First-principles data

monostrontium ruthenate in I4/mcm
functional: PBE
formation energy: -1.81 eV/atom

KRb2Au3Sb2 in R-3m
functional: r²SCAN+D3(BJ)
volume: 31.9 Å³/atom

tantalum disilicide(0 0 1) surface in Fddd, d_slab = 8.7 Å
functional: PBEsol
work function: 4.56 eV
observed: TaSi2 (P6222): work function = 4.71 eV (298 K)

cubic BAs in F-43m, neutral As interstitial, 54-atom cell, As-rich
functional: PET-OMat-S+D3(BJ) (machine-learned potential)
formation energy: 8.51 eV

Na4IrO4 in I4/m
functional: PBE
remark: doubtful
calculated band gap: 0.44 eV

PbCdS2 in P4/mmm
functional: r2SCAN
volume: 23.5 Å³/atom

LiFeO2 in R-3m, (11-20) surface, 8.4 Å film
functional: PET-OMat-S (machine-learned potential)
surface energy: 1.50 J/m2

HfIr3, thin (111)-oriented layer, around 9 Å in thickness
functional: r2SCAN
density of states within about 0.2 eV of the Fermi level: 0.991 states/eV per atom

BaSr2Ti3O9 in P-3m1
functional: rigid-ion Morse (force field)
shear modulus (Hill average): 92.46 GPa
Young's modulus (Hill average): 234.0 GPa
elastic constant C11: 313.5 GPa
elastic constant C12: 104.8 GPa
elastic constant C13: 81.66 GPa
elastic constant C33: 335.0 GPa

InGa2As3(1 1 0) surface in Cmc21, d_slab = 8.0 Å
functional: PBE
ionization potential: 5.10 eV

Sb4SSeTe4 in Cm, freestanding sheet, 2-layer
functional: PBE+D3(BJ)
remark: doubtful
electron affinity: 5.09 eV

Hg2ZnTeS2 in Imm2, (100) surface, 4.3 Å film
functional: HSE06
calculated band gap: 2.51 eV

Ga5P2As3 in Imm2
functional: PBEsol
remark: without LO-TO splitting
highest zone-center phonon: 364 cm-1

molybdenum sulfoselenide, freestanding sheet
functional: PW91
remark: doubtful: it includes the strain energy of another functional's geometry
energy of mixing from MoS2 and MoSe2 as such sheets: -3.776 meV/atom

Sn2SeTe(11-20) surface in R-3m, d_slab = 8.8 Å
functional: HSE03
calculated smallest direct gap: 1.060 eV

MgCdTe2 in R3m, (11-20) surface, 7.0 Å film
functional: PBE
surface energy: 0.28 J/m2